{"compound": "wz-AlN with a cation-site Sc concentration of 16.7%", "system": "cell and ions relaxed to zero stress, single Al40Sc8N48 SQS cell", "method": "PBEsol", "lattice constant a [Å]": 3.187, "lattice constant c [Å]": 4.997}
{"compound": "OH-terminated α-cristobalite SiO2(101), 4.9 single SiOH/nm²", "system": "reaction O-SiMe3* + GaMe3 → O-GaMe2* + SiMe4 (inhibitor's displacement; following O-H* + SiMe3(NMe2) → O-SiMe3* + HNMe2; the grafted Si is bonded to one O of the surface), 1.63 nm² supercell", "method": "transition-state theory on ωB97M-V//r²SCAN+rVV10", "remark": "not checked against measurements", "log10 of the rate constant of crossing the barrier in s⁻¹ (from the adsorbed state, 100 °C)": -23.3, "log10 of the rate constant of crossing the barrier in s⁻¹ (from the adsorbed state, 200 °C)": -15.8, "log10 of the rate constant of crossing the barrier in s⁻¹ (from the adsorbed state, 300 °C)": -11.0, "log10 of the rate constant of crossing the barrier in s⁻¹ (from the adsorbed state, 400 °C)": -7.6}
{"compound": "wurtzite-type Al0.67Sc0.33N with zinc substituted on 4.17% and hafnium on 4.17% of the cation sites", "system": "cell and ions relaxed to zero stress, single Al28Sc16Hf2Zn2N48 SQS cell", "method": "r²SCAN+rVV10", "remark": "this method missed its lab check", "optical permittivity perpendicular to c": 5.16, "optical permittivity along c": 5.45}
{"compound": "the aqueous reaction HF + Zn(OH)(OGa(OH)2(H2O))(H2O)2 → GaF(OH)2(H2O) + Zn(OH)2(H2O)2", "system": "undissociated molecules at 1 mol/L in pure water, no explicit solvent", "method": "PBE0-D3(BJ)/SMD//B3LYP-D4", "remark": "checked against only a few measurements; the continuum hydrates HF too weakly", "Gibbs energy of reaction at 25 °C [kJ/mol]": 30.5}
{"compound": "NH3-induced Ge-Ge bond breaking in GeH2(GeH3)-GeH3 (a germanium cluster model) in water", "system": "extra explicit H2O: 3, etchant: 1 mol/L, pathway: direct, no adduct", "method": "LC-ωPBE-D3(BJ)/SMD//B3LYP-D4", "remark": "this method missed its lab check", "Gibbs energy of the reactant complex relative to the separated reactants (25 °C) [kJ/mol]": 24.9, "Gibbs energy of the first intermediate relative to the separated reactants (with the bond broken and a new group on the center, 25 °C) [kJ/mol]": 148.8, "Gibbs energy of the second intermediate relative to the separated reactants (with the bond broken and a new group on the center, 25 °C) [kJ/mol]": 150.3, "Gibbs energy of the third transition state relative to the separated reactants (H transfer, 25 °C) [kJ/mol]": 162.4, "Gibbs energy of the product complex relative to the separated reactants (25 °C) [kJ/mol]": 55.7}
{"compound": "Si dangling bond back-bonded to two N and one O near the Si4O5N2/Si(001) interface", "system": "1.9 Å into the amorphous Si4O5N2 from interface 1, total charge 0, reaction: Si-H + HCl → Si-Cl + H2", "method": "r2SCAN", "remark": "one path at one site in one model; not checked against measurements", "forward barrier [eV]": 1.79, "reverse barrier [eV]": 2.08, "reaction energy (final less initial state) [eV]": -0.29}
{"compound": "Sc-terminated CrB-type ScSi(010) with a flat, clean surface", "system": "cut with its top layer 0.58 Å above the next (Si) layer, primitive surface cell", "method": "r2SCAN", "remark": "not checked against measurements", "fraction of electrons reflected into another band": 0.14}
{"compound": "InMe3 adsorbed on amorphous Al2O3 with 7.2 OH per nm²", "system": "coverage 0.90 per nm², intact", "method": "r²SCAN+rVV10", "remark": "one small patch, and a learned potential made the glass; the surface is metastable, as it has a lower form; at best metastable, as a reacted form is lower in r2SCAN+rVV10; a bond of the surface opens", "deformation energy of the surface [eV]": 0.21, "deformation energy of the adsorbate [eV]": 0.11, "interaction energy of the deformed adsorbate and surface [eV]": -1.65, "nonlocal dispersion term of the adsorption energy [eV]": -0.38}
{"compound": "the reaction tmeda* → CH3N(CH3)CH2CHN(CH3)CH3* + H* on Ni-terminated δ-Ni2Si(100) (axes b < a < c)", "system": "tmeda: tetramethylethylenediamine", "method": "harmonic transition-state theory on r²SCAN+rVV10//rev-vdW-DF2", "remark": "the same calculation in rev-vdW-DF2 missed its lab check on barriers", "log10 of the forward rate constant in s⁻¹ (200 °C)": 3.0, "log10 of the forward rate constant in s⁻¹ (300 °C)": 4.8, "log10 of the forward rate constant in s⁻¹ (400 °C)": 6.2, "log10 of the backward rate constant in s⁻¹ (300 °C, per site at unit coverages)": 6.2, "log10 of the reaction probability per collision from the gas (300 °C)": 0.0}
{"compound": "gas-phase reaction Si(CF3)Cl3 → SiCl3 + CF3", "method": "a collision-limit estimate on PBE0-D3(BJ)", "remark": "not checked against measurements", "log10 of an upper bound on the high-pressure rate constant in s⁻¹ (200 °C)": -16.4, "log10 of an upper bound on the high-pressure rate constant in s⁻¹ (300 °C)": -10.1, "log10 of an upper bound on the high-pressure rate constant in s⁻¹ (400 °C)": -5.7}
{"compound": "GeI2 + H⁻ channel of DEA to gaseous GeHI2", "method": "ωB97M-V//ωB97X-D3(BJ)", "remark": "not checked against measurements", "thermochemical threshold energy at 0 K [eV]": 0.71}
{"compound": "transfer of one H atom from adsorbed cyclo[CH2CH2CH2CH2CH2CH2] to the surface, giving cyclo[CH2CH2CH2CH2CH2CH]*, on the aluminum-terminated (100) facet of RuAl", "method": "harmonic transition-state theory on RPBE//rev-vdW-DF2", "remark": "the reactant is unbound in this method, so this means little", "log10 of the forward rate constant in s⁻¹ (200 °C)": -4.1, "log10 of the forward rate constant in s⁻¹ (300 °C)": -1.3, "log10 of the forward rate constant in s⁻¹ (400 °C)": 0.7}